[HSE] O-vacancy defect with 2 added H near the interface of amorphous SiO2 on amorphous InGaZnO4, model 2, 1.2 Å from interface 1 on the amorphous InGaZnO4 side (remark: one site in one model; a metastable level; the passivant doesn't stay bonded at the defect; includes a wider rearrangement of the stack; this method missed its lab check): +3/+2 CTL referenced to the VBM of amorphous InGaZnO4 = 1.23 eV
[HSE] an O vacancy with added N near the interface of amorphous Al2O3 on amorphous InGaZnO4, 5.1 Å into the amorphous Al2O3 from interface 2 (remark: one site in one model; includes a wider rearrangement of the stack; this method missed its lab check): +2/+1 CTL referenced to the VBM of amorphous InGaZnO4 = 2.19 eV, +2/0 CTL referenced to the VBM of amorphous InGaZnO4 = 2.20 eV, +1/0 CTL referenced to the VBM of amorphous InGaZnO4 = 2.22 eV
[HSE] near-interfacial V_O in an amorphous HfO2/InGaZnO4 bilayer, both layers amorphous, layer: amorphous InGaZnO4, distance from interface 1: 0.7 Å, bonded atoms: 1 Hf + 1 In + 1 Zn (remark: one site in one model; one charge is only metastable; the glass itself may hold the carrier; a nearby site is lower; a lower state of another sort isn't counted; a lower structure may be missing; this method missed its lab check): +2/+1 CTL referenced to the VBM of amorphous InGaZnO4 = 2.77 eV, CTL (+2/+1) depth below the a-InGaZnO4 CBM = -0.15 eV, +2/+1 CTL referenced to the VBM of amorphous HfO2 = 2.51 eV, CTL (+2/+1) depth below the a-HfO2 CBM = 3.04 eV